Computed values

Formula & Space group & System & Functional & N(E) within ~0.4 eV of E_F [states/eV per atom] & Spin polarization near E_F [%] & Total spin magnetic moment of the cell [Bohr magnetons] & max. atomic spin moment m_s [Bohr magnetons] \\
\hline
TiFeO4 & I-4m2, No. 119 & Co replacing Fe (Co_Fe), 1 of 5 replaced & DFT-PBEsol & 0.450 & -52.49 & 11.69 & 2.243 \\